According to PET-MAD-S 1.6 (machine-learned potential), tetragonal Pd4Cu3Ga (space group I4/mmm, No. 139) has a bulk modulus of 142 GPa.
At the PBEsol level, orthorhombic Nb6Mg3Ag (space group Amm2, No. 38) (in the unit cell of Nb6AgHg3) shows a bulk modulus of 104 GPa.
At the PET-MAD-S 1.6 (machine-learned potential) level, InGa5AsP5 (space group P3m1) shows a bulk modulus of 73 GPa.
According to PET-OMat-S (machine-learned potential), Sr2RuPt3Si4 (space group P-4m2) has a bulk modulus of 115 GPa.
According to SevenNet-0 (machine-learned potential), tetragonal K2TiFCl4 (space group P4/mmm, No. 123) has a bulk modulus of 18 GPa.
At the HSE06 level, tetragonal AgInGa5 (space group P4/mmm, No. 123) shows a bulk modulus of 48 GPa.
According to PET-MAD-S 1.6 (machine-learned potential), tetragonal BaZrS3 (space group I4/mcm, No. 140) has a bulk modulus of 76 GPa.
According to PBEsol, tetragonal Ti8Fe6IrPt (space group I4/mmm, No. 139) has a bulk modulus of 214 GPa.
At the PET-OMat-S (machine-learned potential) level, Ba2SbSiAs (space group P21/m) shows a bulk modulus of 27 GPa.
At the PBEsol level, L12 Pd3Sn shows a bulk modulus of 179 GPa.
According to PET-MAD-S 1.6+D3(BJ) (machine-learned potential), orthorhombic C3H5I5NNb (space group Pna2_1, No. 33) has a bulk modulus of 9 GPa.
At the SevenNet-0 (machine-learned potential) level, cubic Nb6WSi (space group Pm-3, No. 200) shows a bulk modulus of 200 GPa.
At the r2SCAN level, cubic ordered Mg0.25Zn0.75Se (space group P-43m, No. 215) shows a bulk modulus of 61 GPa.
At the PBEsol level, monoclinic Pb4SbBr5 (space group C2/m, No. 12) shows a bulk modulus of 14 GPa.
According to PET-OMat-S (machine-learned potential), trigonal RuAl4Ni5 (space group P3m1, No. 156) has a bulk modulus of 130 GPa.
According to SG4, orthorhombic Ta2Cd (space group Fmmm, No. 69) has a bulk modulus of 158 GPa.